DFT results

## monoclinic NaCo2Mo2O10H3 [C2/m, no. 12]
r2SCAN+U results
m_e* at 11° from c: 3.9 mₑ
conduction-band effective mass 11° off the bc-plane normal: 7.8 mₑ
electron m* (∥ b): 9.3 mₑ

## CeGdS3 [Pnma]
r²SCAN results
electron m* (∥ b): 0.51 mₑ
electron effective mass along [001]: 0.62 mₑ
electron effective mass m_e* along the a direction: 0.63 mₑ

## orthorhombic KLuBeSe3 [Cmcm, no. 63]
r2SCAN+rVV10 results
electron effective mass m_e* along the a direction: 0.26 mₑ
electron m* (∥ b): 0.93 mₑ
electron effective mass along [001]: 1.0 mₑ

## RbAuI3 [C2/m]
r2SCAN+rVV10 results
electron effective mass along [001]: 0.11 mₑ
electron m* (∥ b): 0.28 mₑ